Simulation summary

1. B2 Ge1 Mn5 (I4/mcm): PBEsol+DMFT largest lasting magnetic moment of any d shell in the paramagnetic regime 1.621 μB, largest instantaneous d-shell magnetic moment 2.488 μB
2. YCuIn (P-62m), (10-10) surface, 12.9 Å film: PBEsol electronic density of states near the Fermi level (within about 0.2 eV) 0.714 states/eV per atom
3. Ag3 Au1 La6 (Amm2): r2SCAN+D3(BJ)-ATM electronic density of states near the Fermi level (within about 0.4 eV) 1.038 states/eV per atom, excess enthalpy over a mechanical mixture of I4/mmm La3Au2 and I4/mmm La3Ag2 -1.771 meV per atom
4. Co7 Rh5 (P3m1), Ir_Co (site 1 of 7), dopant: Ir, 4.76%: r²SCAN unit-cell parameter a 2.622 Å, lattice parameter c 24.95 Å, mean distance between the dopant and its 12 nearest neighbours 2.633 Å, ΔV_atom/V_atom 0.700 %
5. CaScSe2 (R-3m), (11-20) surface, 7.9 Å film: mBEEF E_vac − EF 2.7 eV
6. ordered ZrTaSe3.5S0.5 (Pm), near pair: LDA (remark: doubtful: it includes the strain energy of another functional's geometry) defect pairing energy (negative when pairing is favourable) 0.016 eV
7. Mn2 Ni1 Pt6 (Fmmm), (001) slab, t_film = 11.6 Å: r²SCAN (remark: not the ground state) E_vac − EF 5.1 eV
8. Co1 Pt3 Se8 (R-3m), nanosheet, N = 2 layers: SG4 electronic density of states near the Fermi level (within about 0.2 eV) 0.527 states/eV per atom
9. PdNi5 (P-3m1), (10-10) surface, 4.4 Å film: HSE06 (remark: doubtful: the cells may be in different spin or electronic states, so their differences needn't come from the stated change) magnetic moment per atom 0.8 μB per atom
10. Mg2TiO4 (P4122), Bi substituting for Mg (6-fold site), 1 in 8: HSE06 (remark: doubtful) theoretical widest gap in the density of states around EF 1.687 eV
11. Al1 Au4 Y5 (P4/mmm), (110) slab, t_film = 7.5 Å: r²SCAN nearest-neighbor distance averaged over all atoms 3.012 Å, vertical distance between the film's topmost and bottommost nuclei 5.246 Å, minimum interatomic distance 2.895 Å
12. Au1 La3 S6 (P-1), (110) slab, t_film = 14.2 Å: r²SCAN theoretical direct gap Eg,dir 0.949 eV
13. ordered In0.75Ga0.25P0.25As0.75 (P3m1), (11-20) slab, t_film = 10.5 Å: LDA IP 5.3 eV
14. Br1 H1 K2 O1 (P21/m): MACE-MPA-0 (machine-learned potential) V/N 24 Å³ per atom
15. monoclinic Ga2S3 (Cc), Bi_S (site 2 of 3), 1 out of 18: vdW-DF2 theoretical gap between the highest occupied and lowest unoccupied levels 0.000 eV
16. VAu (P4/nmm), neutral Au vacancy, 32-atom cell: MS-PBEl electronic density of states near the Fermi level (within about 0.4 eV) 1.039 states/eV per atom